Q: What does r2SCAN give for trigonal KMoO6Ta (space group P3)?
A: The density of states effective mass for electrons is 17 mₑ, the 300 K effective density of conduction-band states N_C is 1.7e+21 per cm³, the energy offset of the second conduction band from the first is 0.08 eV, the m_h is 8.8 mₑ, the valence-band density-of-states effective mass is 21 mₑ and the hole effective density of states (Nv) at 300 K is 2.4e+21 per cm³.

Task: estimate the r2SCAN+rVV10 result for tetragonal Na2PaS4Sr (space group I-4m2).
Answer: density of states effective mass for electrons 0.92 mₑ, 300 K effective density of conduction-band states N_C 2.2e+19 per cm³, gap to the next-higher conduction band in the same spin channel 0.18 eV, valence-band density-of-states effective mass 27 mₑ, hole effective density of states (Nv) at 300 K 3.5e+21 per cm³ and VB1–VB2 splitting in the spin channel of the VBM 1.91 eV

Task: estimate the r2SCAN+rVV10 result for monoclinic Cs3Ho2Te6Tm (space group C2/m).
Answer: density of states effective mass for electrons 1.2 mₑ, 300 K effective density of conduction-band states N_C 3.1e+19 per cm³, energy offset of the second conduction band from the first 0.30 eV, m_h 0.52 mₑ, valence-band density-of-states effective mass 1.1 mₑ and hole effective density of states (Nv) at 300 K 2.8e+19 per cm³

Task: estimate the r2SCAN+rVV10 result for orthorhombic BiISe (space group Pnma).
Answer: density of states effective mass for electrons 0.97 mₑ, 300 K effective density of conduction-band states N_C 2.4e+19 per cm³, energy offset of the second conduction band from the first 0.00 eV, m_h 0.98 mₑ, valence-band density-of-states effective mass 3.0 mₑ and hole effective density of states (Nv) at 300 K 1.3e+20 per cm³

Task: estimate the r2SCAN+rVV10 result for triclinic C9H7BrO2 (space group P1).
Answer: density of states effective mass for electrons 4.9 mₑ, 300 K effective density of conduction-band states N_C 2.7e+20 per cm³, energy offset of the second conduction band from the first 0.61 eV, m_h 9.9 mₑ, valence-band density-of-states effective mass 8.8 mₑ and hole effective density of states (Nv) at 300 K 6.5e+20 per cm³

Q: What does r2SCAN+rVV10 give for monoclinic C12H13NOS (space group P2_1)?
A: The density of states effective mass for electrons is 7.7 mₑ, the 300 K effective density of conduction-band states N_C is 5.3e+20 per cm³, the energy offset of the second conduction band from the first is 0.10 eV, the valence-band density-of-states effective mass is 26 mₑ, the hole effective density of states (Nv) at 300 K is 3.3e+21 per cm³ and the energy separation between the two highest valence bands is 0.00 eV.

Task: estimate the r2SCAN+rVV10 result for tetragonal Cs2F2H2Sr (space group I4/mmm).
Answer: density of states effective mass for electrons 0.57 mₑ, 300 K effective density of conduction-band states N_C 1.1e+19 per cm³, energy offset of the second conduction band from the first 0.77 eV, m_h 1.8 mₑ, valence-band density-of-states effective mass 8.2 mₑ and hole effective density of states (Nv) at 300 K 5.8e+20 per cm³

Task: estimate the r2SCAN result for orthorhombic Al2GeO5 (space group Cmcm).
Answer: density of states effective mass for electrons 0.46 mₑ, 300 K effective density of conduction-band states N_C 7.9e+18 per cm³, energy offset of the second conduction band from the first 0.80 eV, m_h 2.5 mₑ, valence-band density-of-states effective mass 3.8 mₑ and hole effective density of states (Nv) at 300 K 1.9e+20 per cm³